{"compound": "(10-10)-oriented Ge3Te2Se surface", "space_group": "P3m1", "system": "a half layer of GeSe termination above GeTe, from the bulk band edges", "method": "r2SCAN+rVV10", "EA [eV]": 4.1}
{"compound": "(011)-oriented Zn2SiO4 surface", "space_group": "Pbca", "system": "SiO termination above O, from the bulk band edges", "method": "DFT-HSE06", "EA [eV]": 3.7}
{"compound": "(001)-oriented Ti2Pt2AlSb surface", "space_group": "I-42d", "system": "2 Pt termination above Ti2AlSb, from the bulk band edges", "method": "DFT-HSE06", "EA [eV]": 3.8}
{"compound": "(201)-oriented TlEuMo2O8 surface", "space_group": "P4/nnc", "system": "O (out of Mo2O2) termination above O, a half layer of Mo2O2, O, O, TlEu, O, O, O, Mo2O (out of Mo2O2) and O, from the bulk band edges", "method": "DFT-r2SCAN", "EA [eV]": 7.3}